Simulation summary

Within DFT (r2SCAN), a neutral titanium-site vacancy (next to 4 C and 2 N) in Ti3VC2N2 (P4/mmm) (periodic cell with 32 atoms) is found to have a density of states within about 0.4 eV of the Fermi energy of 0.395 states/eV per atom.